First-principles data

compound & symmetry & system & theory & result \\
\hline
SrAs & Immm & - & r2SCAN+rVV10 & mean Bader effective charge Q$_B$ of Sr 1.41 e; mean Bader effective charge Q$_B$ of As -1.41 e \\
Li$_2$Ce$_2$As$_2$O & I4/mmm & - & r2SCAN & magnetization 0.16 T; P(E$_F$) 93 % \\
Fr2NaSb & P63/mmc & 121Sb Mössbauer spectrum & r2SCAN+rVV10 & isomer shift at Sb nuclei (InSb standard) 0.70 mm/s; quadrupolar coupling constant at the Sb nucleus 0.19 mm/s; principal EFG component V$_{zz}$ at the Sb site -0.43 ×10²¹ V/m²; η$_Q$(Sb) 0.00 \\
Sr$_3$EuIrO$_6$ & R$\bar{3}$c & - & r2SCAN shifted to the HSE06 gap & ordinary-ray index of refraction at a wavelength of 589 nm 1.85; index of refraction along c at a wavelength of 589 nm 3.58 \\
CdMn$_5$Br$_{12}$ & C2/m & - & r2SCAN+U+rVV10 shifted to the HSE06 gap & static index of refraction (electronic only) 1.96; ε$_{inf}$ 3.83; RI at 589 nm 2.00; long-wavelength Δn 0.043; birefringence at 589 nm 0.048; Abbe no. 29 \\
Ba$_6$Bi$_2$PN & P2$_1$/c & - & r2SCAN+rVV10 & energy separation ΔE to the next valence band 0.00 eV \\
Mg$_2$CrH$_6$ & Fm$\bar{3}$m & - & r2SCAN & unscreened Drude plasma frequency ħω_p 3.34 eV; lowest plasmon frequency 1.61 eV; above-plasmon transparency window width 1.32 eV; absorptance averaged over the solar spectrum in the opaque limit 58 %; luminous transmittance of a 10 nm thick film 97 %; mean imaginary part of the interband dielectric function from 800 to 2500 nm 0.93 \\
SrAu$_2$In$_2$ & Pnma & - & r2SCAN & K$_0$ 64 GPa \\
Sc$_3$NiAl$_3$Sn$_2$ & P$\bar{6}$2m & - & r2SCAN & N(E$_F$) 0.59 per eV per atom \\
Y$_4$ScMg & P4/mmm & - & r2SCAN & maximum ρλ over the transport axes 53.6 ×10⁻¹⁶ Ω m²; spin polarization P of the electric current -22 % \\
CsFe2GeI8 & P1 & - & r2SCAN+U+rVV10 & number of electrons in occupied 4p states per Ge atom 1.9; number of electrons in occupied 5p states per I atom 5.4; occupied I 5p band centre relative to the VBM -1.74 eV \\
La$_5$ScZn$_6$ & Immm & - & r2SCAN & N_5d(E$_F$) of La in states/(eV·La atom) 1.59; N_4f(E$_F$) of La in states/(eV·La atom) 0.16; N_3d(E$_F$) of Sc in states/(eV·Sc atom) 1.51; N_3d(E$_F$) of Zn in states/(eV·Zn atom) 0.021 \\